Calculated properties

Calculations on Sc6IrTe2 (scandium iridium telluride) (P-62m) with r²SCAN yield a percentage lattice strain Δa/a at 1% volume dilatation of 0.30 and a Δc/c0 in percent at a ΔV/V0 of 1% of 0.39.

With r2SCAN+rVV10, we obtain for C12H16CoN2O8 (Imm2) a percentage lattice strain Δa/a at 1% volume dilatation of 0.31, an axial strain εb (%) at a volume strain of 1% of 0.61 and a Δc/c0 in percent at a ΔV/V0 of 1% of 0.08.

Calculations on TaB (tantalum monoboride) (Cmcm) with r²SCAN yield a percentage lattice strain Δa/a at 1% volume dilatation of 0.35, an axial strain εb (%) at a volume strain of 1% of 0.33 and a Δc/c0 in percent at a ΔV/V0 of 1% of 0.32.

With r²SCAN, we obtain for YNi3AuB (yttrium nickel gold boride) (P6/mmm) a percentage lattice strain Δa/a at 1% volume dilatation of 0.34 and a Δc/c0 in percent at a ΔV/V0 of 1% of 0.32.

Calculations on AlPO4 (P6222) with r²SCAN yield a percentage lattice strain Δa/a at 1% volume dilatation of 0.38 and a Δc/c0 in percent at a ΔV/V0 of 1% of 0.23.

Calculations on ThMn2Ge2 (thorium manganese germanide) (I4/mmm) with r²SCAN yield a percentage lattice strain Δa/a at 1% volume dilatation of 0.29 and a Δc/c0 in percent at a ΔV/V0 of 1% of 0.42.

With r²SCAN, we obtain for Ti4TaC5 (titanium tantalum carbide) (I4/m) a percentage lattice strain Δa/a at 1% volume dilatation of 0.33 and a Δc/c0 in percent at a ΔV/V0 of 1% of 0.33.

With r²SCAN, we obtain for intermetallic Fe2MnAl (I4mm) a percentage lattice strain Δa/a at 1% volume dilatation of 0.33 and a Δc/c0 in percent at a ΔV/V0 of 1% of 0.34.

Calculations on Ag2ZnGeTe4 (I-4) with r2SCAN+rVV10 yield a percentage lattice strain Δa/a at 1% volume dilatation of 0.31 and a Δc/c0 in percent at a ΔV/V0 of 1% of 0.38.

With r²SCAN, we obtain for beta-CdP2 (P43212) a percentage lattice strain Δa/a at 1% volume dilatation of 0.36 and a Δc/c0 in percent at a ΔV/V0 of 1% of 0.27.

Calculations on HoCoC2 (Amm2) with r²SCAN yield a percentage lattice strain Δa/a at 1% volume dilatation of 0.56, an axial strain εb (%) at a volume strain of 1% of 0.20 and a Δc/c0 in percent at a ΔV/V0 of 1% of 0.23.

Calculations on LiHoGe (P-62m) with r²SCAN yield a percentage lattice strain Δa/a at 1% volume dilatation of 0.39 and a Δc/c0 in percent at a ΔV/V0 of 1% of 0.23.

With r²SCAN, we obtain for Ba2Cu2O3 (barium copper oxide) (C2/m) a percentage lattice strain Δa/a at 1% volume dilatation of 0.07, an axial strain εb (%) at a volume strain of 1% of 0.42 and a Δc/c0 in percent at a ΔV/V0 of 1% of 0.43.

Calculations on MgTa2O6 (magnesium ditantalate) (Pbcn) with r²SCAN yield a percentage lattice strain Δa/a at 1% volume dilatation of 0.32, an axial strain εb (%) at a volume strain of 1% of 0.41 and a Δc/c0 in percent at a ΔV/V0 of 1% of 0.27.

Calculations on Ga3AlO6 (R-3) with r²SCAN yield a percentage lattice strain Δa/a at 1% volume dilatation of 0.31 and a Δc/c0 in percent at a ΔV/V0 of 1% of 0.39.

Calculations on Pb2O3 (dilead trioxide) (P21/c) with r²SCAN yield a percentage lattice strain Δa/a at 1% volume dilatation of 0.32, an axial strain εb (%) at a volume strain of 1% of 0.25 and a Δc/c0 in percent at a ΔV/V0 of 1% of 0.39.